Compound  Space group  System  Theory  Result
orthorhombic MgLuAlO4  Imma  uniaxial strain ε = -1% along [010]  r²SCAN50  computed energy band gap 8.50 eV
monoclinic PdNb2S4Te2  C2/m  -  HSE06+D3(BJ)  computed energy band gap 0.00 eV
monoclinic Sr3Ca3CoCu2Al3  Cm  -  SevenNet-0 (machine-learned potential)  mean atomic volume 30.7 Å3/atom
cubic barium hexafluoropalladate(IV)  Fm-3m  -  SevenNet-0 (machine-learned potential)  lowest q = 0 optical phonon frequency ν_opt (minus sign if imaginary) -124.5 1/cm